Simulation summary

MgO(100) with each replaced O exchanged for 2 F, 5.7 per nm², starting from the bare surface, recoil ejection of F from the surface, single recoil event of 10.26 eV, outermost F knocked outward at 0° to the surface normal, 3 F-Mg bonds to the substrate, 1.41 nm² supercell at 0 K; r2SCAN molecular dynamics (remark: the fragment may still share charge with the slab where its flight was stopped); perpendicular kinetic energy E<sub>⊥</sub> of F at 42.89 fs 3.58 eV; perpendicular kinetic energy E<sub>⊥</sub> of F at 51.71 fs 2.94 eV